First-principles data

Compound; Space group; Functional; Maximum on-site magnetic moment [Bohr magnetons]; Magnetisation μ_0M [T]; Energetic preference for ferromagnetism over the lowest-lying alternative ordering [meV per magnetic atom]
monoclinic sodium ruthenium oxide Na6Ru3O10; C2; r²SCAN; 1.42; 0.00; -60.7